{"formula": "praseodymium scandium oxide", "sg": "Pnma", "xc": "the free ion's multiplets", "effective magnetic moment of the free f ion at room temperature [μB]": 3.6}
{"formula": "Sm3ThAs4", "sg": "Cmmm", "xc": "the free ion's multiplets", "effective magnetic moment of the free f ion at room temperature [μB]": 1.6}
{"formula": "PrBi7Zr6O24", "sg": "P1", "xc": "the free ion's multiplets", "effective magnetic moment of the free f ion at room temperature [μB]": 3.6}
{"formula": "GdAu2", "sg": "I4/mmm", "xc": "the free ion's multiplets", "effective magnetic moment of the free f ion at room temperature [μB]": 7.9}